According to DFT-r2SCAN, Mg3PN (P4/mbm) has an average Bader charge of Mg of 1.67 e, an average Bader charge of P of -2.48 e and an average Bader charge of N of -2.53 e.
At the DFT-r2SCAN level, La2IrAu3Al4 (P-4m2) shows a lightness (L*) of 76, an a* coordinate in CIELAB color space of 0.00, a b* value of -1 and a CIELAB chroma C* of 1.
At the DFT-r2SCAN level, InThNS2 (P4/nmm) shows a ΔE(VB1–VB2) of 0.82 eV.
At the DFT-r2SCAN level, La4ScMg (P4/mmm) shows a shortest La–Mg distance of 3.47 Å and a shortest La–Sc distance of 3.55 Å.
At the DFT-r2SCAN level, VCuGaAl (Pmmm) shows an interband ε2 at 3 eV of 13 and an interband ε2 at 5 eV of 15.
At the DFT-r2SCAN level, Sr2Ni4InSn3 (P-4m2) shows a σ_abs/V for a small spherical nanoparticle in water at λ = 400–700 nm of 29 μm²/μm³ and a σ_abs/V for a small spherical nanoparticle in water at λ = 700–1350 nm of 6.4 μm²/μm³.
At the DFT-r2SCAN level, PdCuAg14 (Amm2) shows a plasma energy of 7.20 eV, a root-mean-square Fermi velocity of 11.3 ×10⁵ m/s, a resistivity–mean free path product (ρλ) of 11.4 ×10⁻¹⁶ Ω m², a ħω_p,min of 6.56 eV, a max. plasma freq. of 8.15 eV and a best-axis ρλ of 9.51 ×10⁻¹⁶ Ω m².
According to r2SCAN with spin–orbit coupling, CrMnNiGa (F-43m) has a total spin magnetisation (μ₀M_spin) of 0.34 T.